Crystal  Symmetry  Method  Plasma energy ħω_p [eV]  vF,rms [×10⁵ m/s]  Interconnect figure of merit ρλ [×10⁻¹⁶ Ω m²]  Minimum plasma frequency [eV]  ωp,max [eV]  Electrical resistivity times electron mean free path (ρ·λ) for transport along the best axis [×10⁻¹⁶ Ω m²]
CaPd4In2Al  R-3m  r²SCAN  6.04  8.64  12.5  4.84  6.56  10.6
Zr6Pd5Au  C2/m  r²SCAN  4.19  3.77  11.5  2.82  5.38  7.11
Cu2GaSe2S  Cc  r²SCAN  2.65  3.27  24.9  2.34  2.96  19.2
Sc4S  R-3m  r²SCAN  1.94  2.15  29.3  1.34  2.18  23.0
Ti6Rh2N  P2_1/c  r²SCAN  2.66  2.15  16.2  2.48  2.97  13.3
ZrNi2Sn2  P4/nmm  r²SCAN  3.81  4.98  17.5  3.52  3.95  15.6
Y6GaBi2  P-62m  r2SCAN+rVV10  1.52  1.78  47.0  1.10  2.13  28.0
YMn4B  P6/mmm  r²SCAN  2.48  1.99  21.2  1.30  2.90  16.8
LiNiNpS3  P2_1/m  r²SCAN  1.39  1.98  55.9  0.04  2.37  19.9
La4Pt3Ga16  P4/mmm  r²SCAN  3.10  4.95  28.0  1.94  3.54  22.3
Zr4PtAu  P4/mcc  r²SCAN  2.38  2.20  21.0  2.15  2.80  15.0
Mg4In4Sn5  I4/m  r²SCAN  6.20  9.12  12.4  6.02  6.55  11.4